Computed values

Task: estimate the r²SCAN, of the electrons alone, at long wavelengths result for NbO2(ClO2) (space group P2_1/m).
Answer: birefringence 0.478 and refractive index 2.132

Q: What does GW (G0W0 from r²SCAN) give for thortveitite-type scandium digermanate?
A: The calculated band gap is 7.11 eV.

Q: What does r2SCAN meta-GGA give for CaBe2N2 (calcium beryllium nitride) (space group I4/mcm)?
A: The electron effective mass is 0.54 electron masses.

Task: estimate the r2SCAN meta-GGA result for Li3NiUO5 (lithium nickel uranium oxide) (space group Cm).
Answer: largest atomic moment 1.58 μB, magnetisation 0.00 T and lead of parallel spins over the best other order -32 meV per magnetic atom